{"compound": "substitutional B on one Si site 5.1 Å below the Si-terminated PtSi(011) surface", "system": "b < a < c setting", "method": "rev-vdW-DF2", "remark": "this method missed its lab check on pure metals", "E_subst for B replacing Si, with μ(B) = E(BH3, gas) − (3/2)E(H2, gas) and μ(Si) = E(solid Si) per atom [eV]": 0.31}
{"compound": "adsorbed CCN on Al/Rh-terminated RhAl(110)", "method": "r²SCAN+rVV10//rev-vdW-DF2", "remark": "the same calculation in rev-vdW-DF2 missed its lab check", "formation energy referenced to gas-phase CH4, NH3 and H2 [eV]": 5.26}